Formula  Space group  Case  Method  Remark  Result
dissociative attachment process e + AlFBr₂ → Br + AlFBr⁻ in the gas phase  -  -  PBE0-D3(BJ)//ωB97X-D3(BJ)  not checked against measurements  minimum energy thermochemically required for the reaction at 0 K 1.94 eV
substitutional defect Se_S in an unsupported 1T-PtS₂ sheet one monolayer thick  -  -  HSE06  such sites, shapes and spins missed their lab check  net spin magnetic moment (q = +1) 1 μ_B; distance from Se to the nearest Pt atom, charge state q = +1 2.48 Å; Se Bader charge, charge state +1 0.03 e; net spin magnetic moment (q = 0) 0.0 μ_B; distance from Se to the nearest Pt atom, charge state q = 0 2.48 Å; Se Bader charge, charge state 0 -0.03 e
gaseous As(vinyl)2⁻  -  singlet, anion of: divinylarsenic  ωB97X-D3(BJ)  -  zero-point energy 2.251 eV
reaction Ru(chd)(CO)3* → Ru(cyclo[CH2CHCHCHCHCH])(CO)3* + H* on Ru(0001) precovered with 7.5 NH per nm²  -  1.59 nm² cell, chd: 1,3-cyclohexadiene  harmonic transition-state theory on r2SCAN+rVV10//rev-vdW-DF2  the same calculation in rev-vdW-DF2 missed its lab check on clean surfaces' barriers; a lower path, on which other bonds change too, may exist; may be too fast, as any rise to the separated fragments isn't counted  decadic logarithm of the forward rate coefficient in s⁻¹ at 200 °C -1.2; decadic logarithm of the forward rate coefficient in s⁻¹ at 300 °C 1.4; decadic logarithm of the forward rate coefficient in s⁻¹ at 400 °C 3.3; log₁₀ of the reaction probability per gas-surface collision at 300 °C, without blocking by the layer 0.0
beta-Ga₂O₃  C2/m  pair made of magnesium incorporated on the gallium sublattice and carbon incorporated on the oxygen sublattice, most stable geometry for each charge state  DD-r2SCAN  the pair may not be bound; its two charges lie on unlike sites or axes; not checked against measurements  ε(−/0) − E_v 4.18 eV; pressure coefficient of ε(0/-1) − E_V 19 meV/GPa; pressure coefficient of the (0/-1) transition level relative to the conduction band, as depth below the CBM 26 meV/GPa
Si–H bond cleavage in the silicon cluster model Si(SiH₃)₂F-H by OH⁻ in aqueous solution  -  plus 3 explicit H2O, etchant conc. 1 M, proceeding associatively  PBE0-D3(BJ)/SMD//B3LYP-D4  this method missed its lab check; in ωB97M-V/SMD it lies below a neighboring minimum, so is no barrier from that side  Gibbs activation energy ΔG‡ of TS1 measured from the separate reactants (2 H transfers with formation of the Si-O bond, 25 °C) 32.3 kJ mol⁻¹
amorphous In-Zn oxide (In:Zn = 1:2)  -  O atom (bonded to 1 In and 3 Zn; 3.91 Å from the defect) at interstitial H (charge -1; as H on metal; nearest metals Zn at 1.6 Å, In at 1.9 Å, Zn at 2.7 Å, Zn at 2.8 Å and Zn at 2.8 Å)  r2SCAN  such values missed their lab check; a learned potential made the glass; the structure isn't a minimum in HSE06; usually not the lowest form at this charge  ¹⁷O QCC (C_Q) -1.59 MHz; η_Q 0.89
silicon (100)-(2×1) with a single chlorine on each dimer atom  -  etch step (*Si)2(*SiCl)GeCl + Cl(g) → Ge-Cl-Si, with the radical bridging the two atoms whose bond has parted (Cl• breaking the Ge-Si dimer bond, from the Ge side; Ge in place of the reacting Si atom), 1.18 nm^2 surface supercell  r2SCAN+rVV10  its electronic state is in doubt; other bonds change too; without the halogen atom's spin-orbit coupling  zero-point correction to ΔE_r, infinitely separated reactants to product 0.04 eV
Pt2Al3  P-3m1  interstitial Cl  LAK + defect scattering theory  not checked against measurements; a host atom left its site as it relaxed; spin-orbit coupling would change it  direction-averaged residual resistivity per atomic percent in the dilute limit 43.7 μΩ cm per at.%
gaseous NbOCl  -  name: chlorooxoniobium  ωB97M-V//ωB97X-D3(BJ)  -  multiplicity of the electronic ground state 3
am-InGaZnO₄  -  O atom (bonded to 3 In and 1 Ga at 2.11 to 2.19 Å), defect-free, melt-quenched sample 6  r2SCAN  such values missed their lab check; a learned potential made the glass  ¹⁷O QCC (C_Q) 1.46 MHz; η_Q 0.88
TaIr  Pmma  r2SCAN structure, axes b < c < a  PBEsol  -  ballistic conductance per unit area across the (001) plane 0.737 ×10¹⁵ S/m²; ballistic conductance per unit area across the (100) plane 0.658 ×10¹⁵ S/m²; ballistic conductance per unit area across the (010) plane 0.955 ×10¹⁵ S/m²; ballistic conductance per unit area across the (110) plane 0.959 ×10¹⁵ S/m²; ballistic conductance per unit area across the (101) plane 0.742 ×10¹⁵ S/m²; ballistic conductance per unit area across the (011) plane 0.967 ×10¹⁵ S/m²
P42/nmc-phase ZrO₂ with 3.12% O-site vacancies left uncompensated  -  sharing the in-plane lattice of the polar phase's (001) film at 0% biaxial strain, in the orientation where its own energy is lowest, Zr₃₂O₆₂ computational cell  r2SCAN+rVV10  not checked against measurements  minimum pseudocubic lattice parameter 5.063 Å; intermediate-length cell edge in the pseudocubic setting 5.069 Å; pseudocubic long-axis length 5.269 Å
the gas-phase dissociative ionization e⁻ + BMe3 → BMe2⁺ + CH3 + 2 e⁻  -  -  CCSD(T)//ωB97X-D3(BJ)  not checked against measurements  minimum energy thermochemically required for the reaction at 0 K 10.47 eV
WO₂Cl₂ adsorbed on the W(110) surface  -  -  rev-vdW-DF2  this method missed its lab check on binding energies; a pose with a barely broken bond is lower; some starts fell apart, so it may be short-lived  ΔG_ads (harmonic approximation, 200 °C, 10 Pa) -2.69 eV; ΔG_ads (harmonic approximation, 300 °C, 10 Pa) -2.41 eV; ΔG_ads (harmonic approximation, 400 °C, 10 Pa) -2.13 eV
dried non-crystalline SiO₂ with strained, surface-exposed Si and free OH at an areal density of 1.4 nm⁻²  -  C atom (in C3H5O2; bonded to 2 O and C) of reacted EtCOOH (split into C3H5O2 (on Si) and H (on O)), adsorbed at an areal density of 0.69/nm²  r2SCAN on r2SCAN+rVV10 geometries  one small patch, and a learned potential made the glass; the surface is metastable, as it has a lower form; other products may be lower  atoms-in-molecules (AIM) charge on C in the ground state 1.56 e
SiH2(NEt2)2 adsorbed on bare Si0.5Ge0.5(100), with buckled dimers (p(2×2))  -  adsorbed without dissociation, 0.41/nm²  HSE06-D3//r2SCAN+rVV10  the same calculation in r2SCAN+rVV10 missed its lab check; one random arrangement of the alloy  E_slab+ads − E_slab − E_ads,free -2.00 eV
Os  P6₃/mmc  cobalt diffusion by exchange with a vacancy, substituting for Os, as a complex with a vacant Os site  RPBE on r2SCAN geometries  -  μ(Co) in the lowest-energy state 0.0 μ_B
gas-phase formation of the bare Pd⁺ ion via e⁻ + Pd(CO) → Pd⁺ + CO + 2e⁻  -  -  CCSD(T)//ωB97X-D3(BJ)  not checked against measurements; a large triples correction  minimum energy thermochemically required for the reaction at 0 K 10.10 eV
bare Mo(110) slab  -  reaction Mo(NtBu)2(NMe2)2 → Mo(NtBu)2(NMe2)* + NMe2* (Mo(NtBu)2(NMe2)2 = bis(tert-butylimido)bis(dimethylamido)molybdenum) at a full inhibitor layer of butylphosphonic acid (bound by BuPO3H2 → PC4H10O3* + ½ H2; 5.9 per nm²), less one molecule per cell,, simulation cell cross-section 1.54 nm²  r2SCAN+rVV10  not checked against measurements; a surface atom is drawn up, over an unknown barrier; its electronic state is in doubt; the inhibitors move aside, over an unknown barrier; the reference layer relaxed to a lower form; the top may be a constrained point on the way into the layer  E_TS relative to the separated reactants 8.07 eV; shift of the transition-state energy by the inhibitor, inhibited less uninhibited surface, each at its best site 12.72 eV
amorphous HfO2 and amorphous SiO2 between TiN(001) electrodes with 1.7 more O per nm²  -  N atom (bonded to 6 Ti at 1.91 to 2.47 Å; 2.2 Å from the defect's centre; 1.8 Å into the electrode from the electrode's outer plane against the amorphous HfO2) at interstitial O (3.2 Å into the electrode from the electrode's outer plane against the amorphous HfO2) in a stack  r2SCAN ΔSCF  atoms' shifts narrowly missed their lab check; one small model of the interface  N 1s BE (vs. E_F, calibrated to one measured line) 396.67 eV; N 1s core-electron binding energy (CEBE) minus its mean inside the electrode without the defect -0.50 eV
ionizing electron–TaO(OH)₂ collision producing TaO(OH) + OH⁺ + 2e in the gas phase  -  -  ωB97M-V//ωB97X-D3(BJ)  not checked against measurements; spin-contaminated  minimum energy thermochemically required for the reaction at 0 K 18.49 eV
complex formation equilibrium [In(H₂O)₆]³⁺ + C₂O₄²⁻ ⇄ [In(C₂O₄)(H₂O)₄]⁺ + 2 H₂O in aqueous medium  -  ligand, in any protonation state: oxalate  DLPNO-CCSD(T)/CBS//B3LYP-D4 plus ωB97M-V/SMD solvation with no outer waters  the same calculation in ωB97M-V/SMD missed its lab check; the method's mean absolute error on like measurements is 9.5 log units  lg K for complex formation at 25 °C 23.5
In-Ga-Zn oxide (amorphous, 3:1:2 metal atomic ratio)  -  O atom (of a hydroxyl; neighbours In at 2.16 Å (which has 6 O), In at 2.17 Å (6 O), Zn at 2.25 Å (5 O); H at 0.981 Å; 0.98 Å from the defect) at interstitial H (charge -1; as a hydroxyl; nearest metals Zn at 2.2 Å, In at 2.5 Å, In at 2.7 Å, Ga at 3.3 Å and Ga at 3.3 Å)  r2SCAN  not checked against measurements; a learned potential made the glass; the structure isn't a minimum in HSE06; it may ionize in a larger cell; metals trap two of the electrons, and in HSE06 such forms are almost never as stable as charge +1; includes a lasting rearrangement of the glass; without the cell's charged background, about 0.2 eV higher per unit of positive charge; with the core hole its sign may differ  initial-state O 1s core-level binding energy shift relative to the O average in the defect-free film 0.98 eV; initial-state O 1s core-level binding energy shift relative to the same atom in the defect-free structure 1.65 eV
HfF₄(100)  -  reaction Hf* + 4 F* + Ga(NMe2)3(g) → Hf vacancy + HfF3(NMe2)(g) + GaF(NMe2)2(g) at a top Hf atom (originally bonded to 6 F), 1.52 nm^2 surface supercell  r2SCAN+rVV10  this method missed its lab check on which materials etch  ΔE_overall per atom removed 4.01 eV
Y–Sc co-doped polar o-phase Hf₀.₅Zr₀.₅O₂ (Pca2_1) with Y on 6.25% and Sc on 6.25% of cation sites, compensated by vacancies on 3.12% of O sites  -  zero stress, one Hf₁₄Zr₁₄Y₂Sc₂O₆₂ special quasirandom structure (SQS)  r2SCAN+rVV10  the polar phase is strongly distorted  effective coordination number (ECN) of Sc 6.0; mean bond distance of Sc to its bonded neighbours 2.127 Å; effective coordination number (ECN) of O 3.4; mean bond distance of O to its bonded neighbours 2.143 Å
structurally distorted (100)-oriented cubic TaN with a bare surface  -  C atom (in C5H7O; bonded to 2 C, and to Ta of the surface) of reacted acetylacetone (enol) (split into C5H7O (on Ta) and OH (on Ta)), adsorbed at an areal density of 0.65/nm²  r2SCAN+rVV10  the thin slab distorts; the surface is metastable, as it has a lower form; other products may be lower  d_min(C–C) 1.40 Å; largest bond length d(C–C) 1.51 Å; carbon–tantalum bond distance to the surface 2.13 Å; height above the topmost non-hydrogen atom of the adsorbate-free surface 1.7 Å
Cu  Fm3̄m  Ru_Cu + C_i defect complex, supercell of 108 sites, pair distance 3.10 Å, 3 shared host neighbours, C with 6 neighbouring Cu  r2SCAN  not checked against measurements; may not be converged with the k-mesh  E_b (positive if bound) -0.026 eV
GaN  P6₃mc  periodically ordered alloy containing 1 Fe_Ga per 8 Ga lattice sites, B4 parent lattice, cell formula Ga₇FeN₈, cell symmetry P3m1, total charge 0, tensile axis [0001], uniaxial stress conditions  r2SCAN  not checked against measurements; earlier instabilities weren't tested  theoretical tensile strength, taken at the first true-stress peak 34.1 GPa; engineering tensile strain at peak stress 13.9 %; ideal tensile strength change (σ_alloy − σ_host)/σ_host -1.3 %
1L WS₂ covered by amorphous HfO₂  -  S atom (bonded to 3 W at 2.39 to 2.40 Å; 1.6 Å into the monolayer WS2 from the interface) in a stack  HSE06 on HSE06+D3(BJ) geometries  one small model of the interface  ground-state IAO charge of S -0.21 e
m-ZrO₂  -  germanium incorporated on the zirconium sublattice, charge -1, spin 1/2, about C1 symmetry, nucleus: Ge with 3 O at 1.84 to 1.87 Å, part of the defect and with the most spin  DD-PBE0 on HSE06 geometries  this charge is never the stable one  germanium-73 quadrupole coupling constant (QCC) 30.1 MHz; Voronoi atomic spin population ρ 0.480 electrons
reaction Ir(EtCp)(chd)* + O* → Ir(cyclo[C(CHCH3)CHCHCHCH])(chd)* + OH* on Ir(211)  -  chd: 1,3-cyclohexadiene  harmonic transition-state theory on optB88-vdW//rev-vdW-DF2  the same calculation in rev-vdW-DF2 missed its lab check on barriers  log10 of the site-normalized forward rate constant in s⁻¹ at unit coverages, 200 °C -7.1; log10 of the site-normalized forward rate constant in s⁻¹ at unit coverages, 300 °C -3.6; log10 of the site-normalized forward rate constant in s⁻¹ at unit coverages, 400 °C -1.2; lg(k_rev/s⁻¹) at 300 °C, site-normalised, unit coverages -12.3